Calculations on an In atom (with a share of the trapped electrons; neighbours O at 2.19, 2.28, 2.39 and 2.47 Å; nearest metal In at 2.80 Å; 2.52 Å from the defect) at interstitial H (charge -1; as a hydroxyl; nearest metals Zn at 2.2 Å, In at 2.5 Å, In at 2.6 Å, Ga at 2.7 Å and Zn at 2.7 Å) in amorphous In-Ga-Zn oxide (In:Ga:Zn = 2:2:1) with DFT-r2SCAN (remark: not checked against measurements; a learned potential made the glass; metals trap two of the electrons, and in HSE06 such forms are almost never as stable as charge +1; includes a lasting rearrangement of the glass; without the cell's charged background, about 0.2 eV higher per unit of positive charge; with the core hole its sign may differ) yield an initial-state indium 1s core-electron binding energy minus its mean value in the film without defects of 0.64 eV and a ΔEB(In 1s, initial state) with respect to the same site in the defect-free cell of 0.43 eV.
With r2SCAN-D4//ωB97X-D3(BJ), we obtain for the gas-phase dissociative ionization e⁻ + W(O)H2 → WH2⁺ (rearranged) + O + 2 e⁻ (remark: not checked against measurements) a minimum energy thermochemically required for the reaction at 0 K of 16.08 eV.
Calculations on substitutional antimony on the zinc site in wurtzite zinc(II) oxide (P6_3mc, no. 186) (charge +3, atom: O with 1 Sb at 1.93 Å and 3 Zn at 2.08 to 2.16 Å, 1.9 Å from the defect) with DFT-r2SCAN yield a ground-state Bader charge of O of -1.25 e and a Bader charge difference Δq of O (defective minus pristine crystal) of 0.02 e.
Calculations on the gas-phase reaction Mg(triaz)2 → Mg(triaz) + triaz (triaz: 1,3-diisopropyltriazenido) with ωB97M(2)//PBE0-D3(BJ) (remark: not checked against measurements) yield a reaction enthalpy for bond cleavage at 298 K of 423.2 kJ/mol.